Simulation summary

Calculations on the carbon–nitrogen complex (C_Ge–N_Ge) in Ge-I (at the measured lattice, charge -3, C1 symmetry, atom: the defect's N, with 1 C and 1 Ge as neighbours) with r2SCAN meta-GGA yield a ∠C–N–Ge of 145 degrees.